We ran r²SCAN shifted to the HSE06 gap on Cs2BrClF8 (Immm) and found that its RI (long-wavelength limit) is 1.65, its high-frequency relative permittivity is 2.73, its refractive index n (λ = 589 nm) is 1.68, its birefringence Δn at long wavelengths is 0.343, its optical anisotropy Δn (589 nm) is 0.371 and its V_d is 36.
When AgVP2O7 (P21/c) is calculated with r²SCAN+U shifted to the HSE06 gap, the RI (long-wavelength limit) is 1.77, the high-frequency relative permittivity is 3.12, the refractive index n (λ = 589 nm) is 1.79, the birefringence Δn at long wavelengths is 0.034, the optical anisotropy Δn (589 nm) is 0.041 and the V_d is 34.
When LiCrV2O7 (C2) is calculated with r²SCAN+U shifted to the HSE06 gap, the RI (long-wavelength limit) is 2.16, the high-frequency relative permittivity is 4.66, the refractive index n (λ = 589 nm) is 2.25, the birefringence Δn at long wavelengths is 0.121, the optical anisotropy Δn (589 nm) is 0.129 and the V_d is 17.
When CaPbBr4 (C2/m) is calculated with r²SCAN shifted to the HSE06 gap + SOC, the RI (long-wavelength limit) is 2.03, the high-frequency relative permittivity is 4.13, the refractive index n (λ = 589 nm) is 2.13, the birefringence Δn at long wavelengths is 0.098, the optical anisotropy Δn (589 nm) is 0.113 and the V_d is 14.
When PoSeS (P21/m) is calculated with r²SCAN shifted to the HSE06 gap + SOC, the RI (long-wavelength limit) is 4.52, the high-frequency relative permittivity is 20.4, the refractive index n (λ = 589 nm) is 4.93, the birefringence Δn at long wavelengths is 0.617, the optical anisotropy Δn (589 nm) is 0.081 and the E_onset (direct absorption, α = 1/μm) is 0.67 eV.
We ran r²SCAN+rVV10 shifted to the HSE06 gap on Na3ZnIn3Cl8 (R-3m) and found that its RI (long-wavelength limit) is 1.93, its high-frequency relative permittivity is 3.71, its refractive index n (λ = 589 nm) is 2.01, its birefringence Δn at long wavelengths is 0.040, its optical anisotropy Δn (589 nm) is 0.018 and its V_d is 14.
We ran r²SCAN shifted to the HSE06 gap on BaAl2Ge2O8 (P21/c) and found that its RI (long-wavelength limit) is 1.61, its high-frequency relative permittivity is 2.60, its refractive index n (λ = 589 nm) is 1.63, its birefringence Δn at long wavelengths is 0.011, its optical anisotropy Δn (589 nm) is 0.012 and its V_d is 60.
We ran r²SCAN+rVV10 shifted to the HSE06 gap on Pb2(CN2)Br2 (C2/m) and found that its RI (long-wavelength limit) is 2.32, its high-frequency relative permittivity is 5.39, its refractive index n (λ = 589 nm) is 2.45, its birefringence Δn at long wavelengths is 0.467, its optical anisotropy Δn (589 nm) is 0.549 and its V_d is 14.
When Gd2O2(SeO4) (I-42m) is calculated with r²SCAN shifted to the HSE06 gap, the RI (long-wavelength limit) is 1.88, the high-frequency relative permittivity is 3.55, the refractive index n (λ = 589 nm) is 1.91, the birefringence Δn at long wavelengths is 0.020, the optical anisotropy Δn (589 nm) is 0.022 and the V_d is 46.
When Rb2Si4O9 (P63/m) is calculated with r²SCAN shifted to the HSE06 gap, the RI (long-wavelength limit) is 1.62, the high-frequency relative permittivity is 2.63, the refractive index n (λ = 589 nm) is 1.63, the birefringence Δn at long wavelengths is 0.020, the optical anisotropy Δn (589 nm) is 0.021 and the V_d is 86.
When Ba4As2S (I-42d) is calculated with r²SCAN+rVV10 shifted to the HSE06 gap, the RI (long-wavelength limit) is 2.73, the high-frequency relative permittivity is 7.43, the refractive index n (λ = 589 nm) is 3.37, the birefringence Δn at long wavelengths is 0.080, the optical anisotropy Δn (589 nm) is 0.336 and the E_onset (direct absorption, α = 1/μm) is 1.83 eV.
We ran r²SCAN shifted to the HSE06 gap on Li3PaV2S6 (C2/m) and found that its RI (long-wavelength limit) is 2.61, its high-frequency relative permittivity is 6.82, its refractive index n (λ = 589 nm) is 2.93, its birefringence Δn at long wavelengths is 0.319, its optical anisotropy Δn (589 nm) is 0.540 and its E_onset (direct absorption, α = 1/μm) is 2.48 eV.
We ran r²SCAN shifted to the HSE06 gap on AlVO4 (P2/c) and found that its RI (long-wavelength limit) is 2.49, its high-frequency relative permittivity is 6.21, its refractive index n (λ = 589 nm) is 2.69, its birefringence Δn at long wavelengths is 0.224, its optical anisotropy Δn (589 nm) is 0.325 and its V_d is 8.5.
When Li2Ni3F8 (C2/m) is calculated with r²SCAN+U shifted to the HSE06 gap, the RI (long-wavelength limit) is 1.48, the high-frequency relative permittivity is 2.19, the refractive index n (λ = 589 nm) is 1.49, the birefringence Δn at long wavelengths is 0.031, the optical anisotropy Δn (589 nm) is 0.033 and the V_d is 76.
We ran r²SCAN+rVV10 shifted to the HSE06 gap on GeBr3Cl (Pmn21) and found that its RI (long-wavelength limit) is 1.82, its high-frequency relative permittivity is 3.30, its refractive index n (λ = 589 nm) is 1.86, its birefringence Δn at long wavelengths is 0.045, its optical anisotropy Δn (589 nm) is 0.051 and its V_d is 28.
When BiMg2O2(PO4) (Cmcm) is calculated with r²SCAN shifted to the HSE06 gap, the RI (long-wavelength limit) is 1.83, the high-frequency relative permittivity is 3.35, the refractive index n (λ = 589 nm) is 1.86, the birefringence Δn at long wavelengths is 0.064, the optical anisotropy Δn (589 nm) is 0.074 and the V_d is 37.